formula & system & theory & remark & energy of the transition state relative to the gas-phase reactant [eV] \\
\hline
surface reaction HCOOH* → COOH* + H* over Ru(10$\bar{1}$5) in the presence of 1.8 adsorbed acac groups per nm² & 1.69 nm² cell, acac: acetylacetonate & RPBE//rev-vdW-DF2 & any barrier to entering the layer is left out; the saddle is mainly another motion than the bond's breaking & -0.21 \\